DFT results

AsBa3PS8 (space group P3m1) | PBEsol+D3(BJ) | electron effective mass: 0.29 m_0